Simulation summary

Within harmonic transition-state theory on rev-vdW-DF2, C6H6* → cyclo[CCHCHCHCHCH]* + H* on the Mo(111) surface (remark: this method missed its lab check on barriers) is found to have a log₁₀ of the forward rate constant kf (s⁻¹) at 200 °C of 3.4, a log₁₀ of the forward rate constant kf (s⁻¹) at 300 °C of 5.2, a log₁₀ of the forward rate constant kf (s⁻¹) at 400 °C of 6.5, a log10 of the reverse rate constant in s⁻¹ at 300 °C, per site at unit coverages of 4.5 and a common logarithm of the reaction probability per molecule striking the surface from the gas at 300 °C of 0.0.
Ir(CH2CHCH2)(CO)2* dissociation into Ir(CH2CHCH2)(CO)* and CO* on Ir(111) was studied in harmonic transition-state theory on optB88-vdW//rev-vdW-DF2 (remark: the same calculation in rev-vdW-DF2 missed its lab check on barriers), where its log₁₀ of the forward rate constant kf (s⁻¹) at 200 °C equals 10.5, its log₁₀ of the forward rate constant kf (s⁻¹) at 300 °C equals 11.0, its log₁₀ of the forward rate constant kf (s⁻¹) at 400 °C equals 11.3 and its log10 of the reverse rate constant in s⁻¹ at 300 °C, per site at unit coverages equals 7.6.
Within harmonic transition-state theory on RPBE//rev-vdW-DF2, the conversion of adsorbed CHCHCHC and adsorbed oxygen into adsorbed CCHCHC and adsorbed OH on Rh(111) is found to have a log10 of the forward rate coefficient in s⁻¹ per surface site at 200 °C, for unit coverages of the reactants of -0.1, a log10 of the forward rate coefficient in s⁻¹ per surface site at 300 °C, for unit coverages of the reactants of 2.2, a log10 of the forward rate coefficient in s⁻¹ per surface site at 400 °C, for unit coverages of the reactants of 3.9 and a log10 of the reverse rate constant in s⁻¹ at 300 °C, per site at unit coverages of 2.5.
Within harmonic transition-state theory on rev-vdW-DF2, the surface reaction H2* + F* → HF* + H* on the Al/Rh-terminated RhAl(110) surface (remark: this method missed its lab check on barriers) is found to have a log10 of the forward rate coefficient in s⁻¹ per surface site at 200 °C, for unit coverages of the reactants of 5.5, a log10 of the forward rate coefficient in s⁻¹ per surface site at 300 °C, for unit coverages of the reactants of 6.8, a log10 of the forward rate coefficient in s⁻¹ per surface site at 400 °C, for unit coverages of the reactants of 7.7 and a log10 of the reverse rate constant in s⁻¹ at 300 °C, per site at unit coverages of 11.8.
the surface reaction CH3NH2_ads → CH3NH_ads + H_ads on CoAl(110), Al/Co termination was studied in harmonic transition-state theory on optB88-vdW//rev-vdW-DF2 (remark: the same calculation in rev-vdW-DF2 missed its lab check on barriers), where its log₁₀ of the forward rate constant kf (s⁻¹) at 200 °C equals 4.6, its log₁₀ of the forward rate constant kf (s⁻¹) at 300 °C equals 6.0, its log₁₀ of the forward rate constant kf (s⁻¹) at 400 °C equals 7.1, its log10 of the reverse rate constant in s⁻¹ at 300 °C, per site at unit coverages equals 1.6 and its common logarithm of the reaction probability per molecule striking the surface from the gas at 300 °C equals -1.9.
the reaction Al(CH3)2* → Al(CH3)* + CH3* on Al/Sc-terminated Al3Sc(111) was studied in harmonic transition-state theory on RPBE//rev-vdW-DF2, where its log₁₀ of the forward rate constant kf (s⁻¹) at 200 °C equals 3.2, its log₁₀ of the forward rate constant kf (s⁻¹) at 300 °C equals 4.8, its log₁₀ of the forward rate constant kf (s⁻¹) at 400 °C equals 5.9 and its log10 of the reverse rate constant in s⁻¹ at 300 °C, per site at unit coverages equals 5.4.
Within harmonic transition-state theory on RPBE//rev-vdW-DF2, the reaction Rh(Me-amd)(CO)2* → Rh(CH3NC(CH2)NCH3)(CO)2* + H* on Si-terminated MnP-type RhSi(011) (axes b < a < c) (Me-amd: N,N'-dimethylacetamidinate) is found to have a log₁₀ of the forward rate constant kf (s⁻¹) at 200 °C of -2.5, a log₁₀ of the forward rate constant kf (s⁻¹) at 300 °C of -0.1, a log₁₀ of the forward rate constant kf (s⁻¹) at 400 °C of 1.6, a log10 of the reverse rate constant in s⁻¹ at 300 °C, per site at unit coverages of 3.1 and a common logarithm of the reaction probability per molecule striking the surface from the gas at 300 °C of -6.4.
splitting of chemisorbed SiF2 into adsorbed SiF and a fluorine adatom on Si-terminated MoSi2(112) with the tetragonal structure was studied in harmonic transition-state theory on rev-vdW-DF2 (remark: this method missed its lab check on barriers; the surface itself rearranges), where its log₁₀ of the forward rate constant kf (s⁻¹) at 200 °C equals 5.9, its log₁₀ of the forward rate constant kf (s⁻¹) at 300 °C equals 7.0, its log₁₀ of the forward rate constant kf (s⁻¹) at 400 °C equals 7.8, its log10 of the reverse rate constant in s⁻¹ at 300 °C, per site at unit coverages equals 5.7 and its common logarithm of the reaction probability per molecule striking the surface from the gas at 300 °C equals 0.0.
the decomposition of surface-bound CHCHCHO to surface-bound CHCHCO and hydrogen adatom on Cu(111) was studied in harmonic transition-state theory on optB88-vdW//rev-vdW-DF2 (remark: the same calculation in rev-vdW-DF2 missed its lab check on barriers), where its log₁₀ of the forward rate constant kf (s⁻¹) at 200 °C equals 4.3, its log₁₀ of the forward rate constant kf (s⁻¹) at 300 °C equals 5.9, its log₁₀ of the forward rate constant kf (s⁻¹) at 400 °C equals 7.0 and its log10 of the reverse rate constant in s⁻¹ at 300 °C, per site at unit coverages equals 9.4.
Within harmonic transition-state theory on r2SCAN+rVV10//rev-vdW-DF2, the reaction TiCl4* + AlI2* → AlClI2* + TiCl3* on Al-terminated γ-TiAl(110) (remark: the same calculation in rev-vdW-DF2 missed its lab check on barriers; the slab's lower magnetic state isn't used; further bonds break past the saddle) is found to have a log10 of the forward rate coefficient in s⁻¹ per surface site at 200 °C, for unit coverages of the reactants of 7.6, a log10 of the forward rate coefficient in s⁻¹ per surface site at 300 °C, for unit coverages of the reactants of 8.6 and a log10 of the forward rate coefficient in s⁻¹ per surface site at 400 °C, for unit coverages of the reactants of 9.3.
the reaction OH* → H* + O* on Co(0001) was studied in harmonic transition-state theory on rev-vdW-DF2 (remark: this method missed its lab check on barriers), where its log₁₀ of the forward rate constant kf (s⁻¹) at 200 °C equals 4.2, its log₁₀ of the forward rate constant kf (s⁻¹) at 300 °C equals 5.7, its log₁₀ of the forward rate constant kf (s⁻¹) at 400 °C equals 6.8 and its log10 of the reverse rate constant in s⁻¹ at 300 °C, per site at unit coverages equals 2.6.
Within harmonic transition-state theory on optB88-vdW//rev-vdW-DF2, the reaction CNH2* → NH2* + C* on Ru(10-15) (remark: the same calculation in rev-vdW-DF2 missed its lab check on barriers) is found to have a log₁₀ of the forward rate constant kf (s⁻¹) at 200 °C of 3.8, a log₁₀ of the forward rate constant kf (s⁻¹) at 300 °C of 5.5, a log₁₀ of the forward rate constant kf (s⁻¹) at 400 °C of 6.7 and a log10 of the reverse rate constant in s⁻¹ at 300 °C, per site at unit coverages of -0.8.
Within harmonic transition-state theory on RPBE//rev-vdW-DF2, the reaction Mo((CH3)3CN)2(CH3NCH2)(N(CH3)2)* → Mo((CH3)3CN)2(N(CH3)2)* + CH3NCH2* on Mo/N-terminated β-Mo2N(001) (remark: the program warned about an electronic state; no saddle, and the path may rise further) is found to have a log₁₀ of the forward rate constant kf (s⁻¹) at 200 °C of 13.0, a log₁₀ of the forward rate constant kf (s⁻¹) at 300 °C of 13.0, a log₁₀ of the forward rate constant kf (s⁻¹) at 400 °C of 13.0 and a log10 of the reverse rate constant in s⁻¹ at 300 °C, per site at unit coverages of 1.5.
Within harmonic transition-state theory on optB88-vdW//rev-vdW-DF2, the reaction OH* → H* + O* on Co/Si-terminated CoSi(100) precovered with 15.4 Si per nm² (1.17 nm² cell) (remark: the same calculation in rev-vdW-DF2 missed its lab check on clean surfaces' barriers; the surface itself rearranges; the barrier may be too high, as the path starts above the reactants' lowest state) is found to have a log₁₀ of the forward rate constant kf (s⁻¹) at 200 °C of 0.7, a log₁₀ of the forward rate constant kf (s⁻¹) at 300 °C of 2.7 and a log₁₀ of the forward rate constant kf (s⁻¹) at 400 °C of 4.1.
the formation of surface-bound Al(CH3CH(CH2)CH3)F and CH3CH(CH2)CH3 species from adsorbed Al(CH3CH(CH2)CH3)2F on the (110) face of NiAl terminated by aluminum and nickel was studied in harmonic transition-state theory on rev-vdW-DF2 (remark: this method missed its lab check on barriers), where its log₁₀ of the forward rate constant kf (s⁻¹) at 200 °C equals 8.4, its log₁₀ of the forward rate constant kf (s⁻¹) at 300 °C equals 9.1, its log₁₀ of the forward rate constant kf (s⁻¹) at 400 °C equals 9.6, its log10 of the reverse rate constant in s⁻¹ at 300 °C, per site at unit coverages equals 10.6 and its common logarithm of the reaction probability per molecule striking the surface from the gas at 300 °C equals 0.0.
the reaction NH3* + I* → NH2* + HI* on Si-terminated NbSi2(10-12) was studied in harmonic transition-state theory on r2SCAN+rVV10//rev-vdW-DF2 (remark: the same calculation in rev-vdW-DF2 missed its lab check on barriers), where its log10 of the forward rate coefficient in s⁻¹ per surface site at 200 °C, for unit coverages of the reactants equals -0.2, its log10 of the forward rate coefficient in s⁻¹ per surface site at 300 °C, for unit coverages of the reactants equals 2.0, its log10 of the forward rate coefficient in s⁻¹ per surface site at 400 °C, for unit coverages of the reactants equals 3.6 and its log10 of the reverse rate constant in s⁻¹ at 300 °C, per site at unit coverages equals 9.5.